First-principles data

r2SCAN+rVV10 gives the reaction Ru(cymene)(chd) → C16H21Ru* + H* (by C-H scission; Ru(cymene)(chd) = (1,3-cyclohexadiene)(p-cymene)ruthenium) at a full inhibitor layer of (dimethylamino)trimethylsilane (bound by SiMe3(NMe2) → SiC5H14N* + ½ H2; 1.9 per nm²) on Ru(0001) (clean surface) (1.57 nm² periodic slab model) (remark: the inhibitors move aside, over an unknown barrier) a net Bader charge of the reacting Ru atom at the TS of 0.10 e, a net Bader charge of the reacting C atom at the TS of -0.23 e and a net Bader charge of the reacting H atom at the TS of -0.07 e.